Calculated properties

According to r²SCAN+rVV10, spinel Zn₂SiO₄ (partner: Ag(001)) has a work of adhesion to Ag(001) by r2SCAN+rVV10 of 0.95 J/m², a wetting ratio with Ag(001) by r2SCAN+rVV10 of 0.37 and an energy of the interface with Ag(001) by r2SCAN+rVV10 of 1.57 J/m².
According to r²SCAN+rVV10, the cubic SrF₂(110)/cubic SiGe(110) interface, lattice match 2 has a work of separation of 0.223 J/m², a shortest distance across of 3.08 Å and an interface dipole of -0.207 eV.
According to r²SCAN, Ta₂N₃Cl [Fmmm] has a formation energy of -1.11 eV/atom.
At the r²SCAN level, a ScSi/GaP(100) Schottky junction shows an interface energy of -0.727 J/m².
At the r²SCAN+rVV10 with HSE06 band edges level, a hexagonal CdBr₂(0001) [4H polytype]/tetragonal PtS(101) heterostructure shows a valence offset (film less substrate) of -2.02 eV and a conduction offset (film less substrate) of 0.305 eV.
According to r²SCAN+rVV10, single-layer ZrS₂/graphite has a unrelaxed work of separation of 0.309 J/m², a spacing of 3.36 Å, a work function of the contact of 4.35 eV and a change of vacuum level on adding the sheet of 0.963 eV.
At the HSE06 + spin-orbit coupling level, SiGe (87.5% Ge)/In₀.₂₅Ga₀.₇₅P₀.₅Sb₀.₅ on In₀.₂₅Ga₀.₇₅As(110) (remark: this method failed a lab check: barrier for electrons) shows an electron barrier from the first layer into the second of 0.466 eV.
According to r²SCAN, Zr₃BeB₅ [Amm2] has a shear modulus of 214 GPa and a Young's modulus of 485 GPa.
According to r²SCAN+rVV10, HfOS [P2₁3] has a magnetic moment of 0.00 μB/atom.
According to r²SCAN+rVV10, Al₂Si₈C₉O [Pmc2₁] has a volume of 10.5 Å³/atom.
According to r²SCAN, a NbW₉(101̄7) slab [R3̄m] has a surface energy of 3.66 J/m2.
At the r²SCAN+rVV10 level, the tetragonal In(110)/cubic CaO(100) interface (remark: this method failed a lab check: work of separation) shows a work of separation of 0.644 J/m².
According to r²SCAN+rVV10 with HSE06 band edges, a cubic NaCl(100)/cubic KZnF₃(100) heterostructure, lattice match 3 has a valence offset (film less substrate) of 0.0812 eV and a conduction offset (film less substrate) of 0.389 eV.
At the HSE06 + spin-orbit coupling level, GaAs0.5Sb0.5/Al0.5625Ga0.4375As0.4375Sb0.5625 on InP(001) shows an electron barrier from the first layer into the second of 0.538 eV, a hole barrier from the first layer into the second of 0.170 eV, a calculated first layer's gap of 0.741 eV and a calculated second layer's gap of 1.45 eV.
At the r²SCAN+rVV10 level, Ta(110) on top of Al-terminated LiAlO₂(101) (γ-LiAlO2 structure) shows a spacing of 1.94 Å.
At the r²SCAN+rVV10 level, the tetragonal GeO₂(101)/rhombohedral Ga₂O₃(101̄1) interface shows a work of separation of 1.48 J/m², a shortest distance across of 1.84 Å and an interface dipole of -0.143 eV.
According to r²SCAN+rVV10, the cubic Cr(100)/cubic CaS(100) interface has a shortest distance across of 3.03 Å and an interface dipole of 1.72 eV.
At the r²SCAN+rVV10 level, the cubic Cu(100)/cubic PrPt₂(100) interface shows a work of separation of 3.07 J/m², a shortest distance across of 2.52 Å and a contact potential of 0.397 eV.
According to r²SCAN, Ge dissolved in Cu at 550 K has a free energy of segregation to grain boundaries of -0.393 eV, a segregation energy at the deepest site of -0.565 eV and a volume added per dissolved atom of 3.68 Å³.
At the r²SCAN+rVV10 with HSE06 band edges level, a cubic ZnS(110)/tetragonal CaGeN₂(110) heterostructure, lattice match 2 shows a valence offset (film less substrate) of 0.370 eV and a conduction offset (film less substrate) of -0.235 eV.
According to r²SCAN+rVV10, the hexagonal Ru(0001)/hexagonal GaN(101̄0) interface has a shortest distance across of 2.18 Å and an interface dipole of 0.398 eV.
At the r²SCAN+rVV10 with HSE06 band edges level, a monoclinic Cu₂SiS₃(010)/orthorhombic GeS(001) heterostructure shows a valence offset (film less substrate) of -0.688 eV and a conduction offset (film less substrate) of 0.130 eV.
According to a dielectric-dependent hybrid + spin-orbit coupling, β-(In₀.₁₂₅Ga₀.₈₇₅)₂O₃/β-Al₁.₂₅In₀.₅Ga₀.₂₅O₃ on β-Al₀.₂₅In₀.₅Ga₁.₂₅O₃(2̄01) (remark: this method failed a lab check: barrier for holes) has a hole barrier from the first layer into the second of 0.170 eV.
According to dielectric-dependent PBE0, an a-Zr₀.₆Si₀.₄O₂/GaN stack (remark: a learned potential made the glass) has a calculated insulator gap of 6.73 eV.
At the r²SCAN+rVV10 level, Pt(001) on top of ZrO₂(100) (polar orthorhombic hafnia structure) (remark: this method failed a lab check: a work of adhesion's change between two substrates) shows a work of separation of 1.43 J/m², a work of adhesion (at most twice the metal's surface energy) of 1.43 J/m² and a contact angle of 115 degrees.
At the r²SCAN with HSE06 band edges level, a NiAs/GaP(100) Schottky junction (remark: this method failed a lab check: a barrier's change between two contacts on one III–V crystal; this method failed a lab check: a barrier's change between two nitrides or other such compounds on Si or Ge) shows an electron barrier of 1.35 eV and a hole barrier of 0.880 eV.
At the r²SCAN+rVV10 level, the cubic NbN(100)/cubic ZrN(100) interface shows a work of separation of 3.94 J/m², a shortest distance across of 2.19 Å and a contact potential of 0.912 eV.
According to r²SCAN+rVV10 with HSE06 band edges, a hexagonal Ti₃Se₄(101̄0)/cubic BeSe(110) Schottky contact (remark: this method failed a lab check: a barrier's change between two metals on one substrate) has an electron barrier of 0.971 eV and a hole barrier of 2.36 eV.
At the r²SCAN+rVV10 level, the cubic CsF(100)/cubic SrS(100) interface, lattice match 2 shows a work of separation of 0.295 J/m², a shortest distance across of 2.46 Å and an interface dipole of -1.38 eV.
According to r²SCAN+rVV10 with HSE06 band edges, a tetragonal GeO₂(110)/orthorhombic AlInN₂(010) [wurtzite (10-10)] heterostructure has a valence offset (film less substrate) of -3.10 eV and a conduction offset (film less substrate) of -1.87 eV.
According to r²SCAN, an a-Al₀.₉In₀.₁O₀.₉₁N₀.₃₉/4H-SiC stack (remark: a learned potential made the glass) has an insulator density of 3.40 g/cm³ and an insulator's optical permittivity of 3.40.
According to r²SCAN+rVV10, the trigonal AlPO₄(0001)/trigonal GeO₂(101̄0) interface, lattice match 2 has a shortest distance across of 1.71 Å.